Simulation summary

Compound & Space group & Functional & Formation enthalpy [eV per atom] \\
\hline
TlCu4Au3O12 & Im-3 & DFT (r2SCAN) & -0.5 \\
RbY2AsS2 & P-3m1, #164 & DFT (r2SCAN) & -2.0 \\
Y-124 (Y-124) & - & DFT (r2SCAN) & -1.9 \\
LaPt2Si & I41/amd, #141 & DFT (r2SCAN) & -1.2 \\